Calculated properties

Rb2Ca2SbBi (space group P4mm), -3% uniaxial strain along [100] by GGA-PBEsol → computed smallest direct gap 1.226 eV
ordered In0.5Ga0.5As0.75Sb0.25 (space group Amm2) by PET-MAD-S 1.6 (machine-learned potential) → bulk modulus 54 GPa
ordered MgSe0.125S0.125Te0.75 (space group Pm) by HSE → mean distance from S to its 4 nearest neighbours 2.484 Å, mean distance from Se to its 4 nearest neighbours 2.586 Å
ordered Mg0.5Zn0.5O (space group P4/nmm), at 8 GPa by SevenNet-0 (machine-learned potential) → volume 9.5 Å³/atom
NiAg8 (space group I4/mmm) by SOGGA → formation energy 0.08 eV/atom
barium trisulfide (space group P-42_1m), +1.5% biaxial strain in the (001) plane, other dimensions held by MACE-MPA-0+D3(BJ) (machine-learned potential) → energy relative to the unstrained cell 3.342 meV/atom, mean in-plane stress, positive in tension 1.375 GPa
ordered SnS0.2Se0.6Te0.2 (space group R3m) by HSE → volume 28.1 Å³/atom
ZrTi2NbN4 (space group R3m) by GGA-PBEsol → lowest optical phonon at the zone centre (negative if imaginary) 139.2 cm⁻¹